DFT results

Q: What does HSE06-D3(BJ)//r2SCAN+rVV10 give for the reaction O-H* + Si2H6 → O-SiH3* + SiH4 (first ligand exchange) on α-cristobalite SiO2(101) with 4.9 single silanols per nm² (1.63 nm² cell) (remark: r2SCAN+rVV10 missed its lab check on barriers; a lower path may exist)?
A: The energy barrier measured from the adsorbed state is 1.76 eV, the transition-state energy relative to the separated reactants is 1.33 eV, the E_b,rev referenced to the adsorbed products is 2.59 eV and the overall activation energy, largest rise from any state to a later one, with desorption included is 1.76 eV.

Task: estimate the LAK on r2SCAN geometries result for a Ga atom (bonded to 4 O at 1.83 to 1.90 Å) in amorphous InGaZnO4 of low density (5.53 g/cm³) (defect-free, quenched sample 8) (remark: such values missed their lab check; a learned potential made the glass).
Answer: C_Q (e²qQ/h) of ⁷¹Ga -23.5 MHz